DFT-PBE run on Li4Cl3Br (Cmmm), -1% [100] uniaxial strain finished: longest Cl–neighbour distance in the first coordination sphere = 2.630 angstrom, ⟨ε⊥⟩ = 0.236 %
DFT-PBE run on Hf2Mo2C3 (R3m), (11-20) biaxial strain, ε = +2% finished: density of states N(E) averaged over approximately EF ± 0.2 eV = 0.600 states/eV per atom, energy difference ΔE with respect to the unstrained lattice = 12.50 meV per atom, mean biaxial stress (tension positive) = 7.757 GPa
DFT-PBEsol run on B2 MnNi (Pm-3m), at the lattice parameters of MnZn finished: mean nearest-neighbor separation = 2.547 angstrom, avg. NN distance at the Ni site (8 neighbors) = 2.547 angstrom
DFT-r2SCAN run on TaNbVN3 (Pm) finished: density of states N(E) averaged over approximately EF ± 0.4 eV = 0.112 states/eV per atom
DFT-PBE run on RbLaS2 (R-3m), +2% biaxial strain in the (0001) plane, other dimensions held (remark: without LO-TO splitting) finished: highest optical phonon frequency at Γ = 224 cm^-1
DFT-PBE run on AuOH (Fddd) finished: Voigt–Reuss–Hill shear modulus = 30.62 GPa, E_VRH = 83.65 GPa
vdW-DF-C09 run on WSTe (Pm) (remark: doubtful: it includes the strain energy of another functional's geometry) finished: E − E(R3m order, 40% unlike pairs) = -52.78 meV per atom
DFT-PBEsol run on CoZnO2 (Cm) finished: density = 5.657 g/cm³, mean nearest-neighbor separation = 1.930 angstrom, unit cell dimension a = 5.484 angstrom, b lattice parameter = 3.190 angstrom, lattice parameter c = 5.246 angstrom, lattice angle β of the conventional cell = 90.03 degrees
PET-OMat-S (machine-learned potential) run on In4GaPAs4 (I4mm) finished: heat of formation = -0.01 eV per atom
DFT-r2SCAN run on CdZnTe2 (P3m1) finished: calculated minimum direct band gap = 1.257 eV
HSEsol run on Cd4Hg2SeS5 (P3m1) finished: calculated bandgap = 1.07 eV
DFT-PBEsol run on InGa3Al2P2As4 (P1), -2% [100] uniaxial strain finished: calculated minimum direct band gap = 0.976 eV
DFT-PBEsol run on CdZnSn2O6 (R3), (0001) biaxial strain, ε = +1% (remark: doubtful) finished: hole effective mass (harmonic mean over directions) = 2.817 m_e
PET-MAD-S 1.6 (machine-learned potential) run on Cu2TlTe2 (I4/mmm) finished: mean atomic volume = 24.8 A^3/atom
MACE-MPA-0 (machine-learned potential) run on LuGaGe (P-6m2) (remark: without LO-TO splitting) finished: highest optical phonon frequency at Γ = 268 cm^-1
HSE06@PBE run on BaPbHf2O6 (P4/mmm), +0.8% biaxial strain in the (001) plane (remark: doubtful: the step to a band edge, which was taken from another method's bands, may not hold here) finished: calculated minimum direct band gap = 5.005 eV
DFT-PBE run on SbAgSn2In2 (P-6m2) finished: heat of formation = 0.10 eV per atom
DFT (LDA) run on Au3SnSb (P2/m) finished: density of states N(E) averaged over approximately EF ± 0.2 eV = 0.336 states/eV per atom
DFT-PBEsol run on Al3P2As (P3m1) finished: calculated minimum direct band gap = 2.346 eV
DFT-PBE run on Mn3Te4 (R-3m), at the lattice parameters of Pt3Te4 finished: density of states N(E) averaged over approximately EF ± 0.2 eV = 0.613 states/eV per atom, spin polarisation of the electronic states near the Fermi level = 34.39 %, maximum site-projected spin moment = 3.942 Bohr magnetons
DFT-r2SCAN run on YSc3Ni4Sb4 (P-43m), at 12 GPa finished: electron effective mass m* = 0.75 m_e
DFT-PBEsol run on Zn3Bi2 (Pn-3m), at 6 GPa finished: mean atomic volume = 24.1 A^3/atom
PET-OMat-S (machine-learned potential) run on Ti3W2Al11 (P4mm), -1.6% [110] uniaxial strain finished: energy difference ΔE with respect to the unstrained lattice = 2.985 meV per atom, tension-positive uniaxial stress = -3.953 GPa
DFT-PBEsol run on YNiPb3 (Cmmm) finished: density of states N(E) averaged over approximately EF ± 0.2 eV = 0.434 states/eV per atom
DFT-PBEsol run on MgHgS2 (R3m) finished: hole effective mass (harmonic mean over directions) = 0.254 m_e, Voigt–Reuss–Hill shear modulus = 16.32 GPa, E_VRH = 44.78 GPa, C11 = 88.36 GPa, C12 = 49.58 GPa
DFT (LDA) run on PbMgSSe (Pmm2) finished: heat of formation = -0.72 eV per atom
DFT-r2SCAN run on cubic perovskite BaMoO3 finished: density of states N(E) averaged over approximately EF ± 0.2 eV = 0.378 states/eV per atom
PET-MAD-S 1.6 (machine-learned potential) run on Cu2NF (P-4m2) finished: Voigt–Reuss–Hill shear modulus = 10.52 GPa, E_VRH = 30.61 GPa, ν (Hill average) = 0.455, aggregate compressional wave velocity VP = 4.675 km s⁻¹, polycrystalline shear wave velocity = 1.348 km s⁻¹, θD^el = 202.9 K
r²SCAN+rVV10 run on CdGeO2 (P4mm), at a pressure of 1 GPa finished: hole effective mass (harmonic mean over directions) = 0.911 m_e
DFT-PBEsol run on AuGa (Pnma) finished: heat of formation = -0.26 eV per atom
PET-OMat-S (machine-learned potential) run on AgGaSn (I4mm) finished: heat of formation = 0.05 eV per atom
DFT-r2SCAN run on Ni2FeClBr5 (P3m1) finished: net magnetization = 0.89 Bohr magnetons per atom